Crystal & Symmetry & System & Functional & Result \\
\hline
In$_3$CuSr$_2$ & P3m1, No. 156 & - & r²SCAN+rVV10 & density 5.76 g/cm³; energy above competing phases 107 meV/atom; cohesive energy 3.05 eV/atom; states at Fermi level 0.54 per eV per atom \\
In$_3$CdSr$_2$ & P3m1, No. 156 & - & r²SCAN+rVV10 & bulk modulus 40 GPa \\
Ra4Sb4Se11 & Pnnm & - & HSE06 & computed band gap 1.72 eV \\
MnZrHf$_4$Sb$_2$ & I4/mcm, No. 140 & - & r2SCAN & formation energy -0.49 eV/atom \\
GaYBa$_2$Te$_5$ & Cmc2$_1$, No. 36 & - & r2SCAN & shear modulus 15 GPa; Young's modulus 40 GPa \\
Ag$_4$TiIr$_3$S$_8$O$_{32}$ & P$\bar{1}$, No. 2 & - & r²SCANh & density 4.99 g/cm³; energy above competing phases 8 meV/atom \\
Sn$_3$La$_2$O$_9$ & P6$_3$/mmc, No. 194 & - & HSE06 & volume 15.1 Å³/atom \\
GdZnGa & P63/mmc & - & r2SCAN & volume 20.4 Å³/atom \\
CuSbS3 & R-3 & - & HSE06 & formation energy -0.20 eV/atom \\
macedonite (TiPbO$_3$) & - & - & PBEsol & mean surface energy of the equilibrium shape 0.79 J/m²; share of the equilibrium shape on its main form of face 28 % \\
W3MoS8 & P-6m2 & - & r²SCAN+D4 & net magnetic moment 0.00 μB/atom \\
kesterite-type SnZnCu$_2$S$_4$ & - & (110) face & r2SCAN & surface energy 0.89 J/m2 \\